DFT results

According to r2SCAN meta-GGA, IrPd2NiGe2 in P21/m has an electronic density of states near the Fermi level (within about 0.4 eV) of 0.362 states/eV per atom.
At the optB88-vdW level, the point defect Pb(In) in inverse perovskite Sc3InN (25% Pb doping) shows an electronic density of states near the Fermi level (within about 0.4 eV) of 0.513 states/eV per atom.
At the DFT (PBEsol) level, Ta3HfTi4Si8 in Pmm2 shows an electronic density of states near the Fermi level (within about 0.4 eV) of 0.597 states/eV per atom.
According to AM05, Rh3Pt in Pm-3m has an electronic density of states near the Fermi level (within about 0.4 eV) of 1.490 states/eV per atom.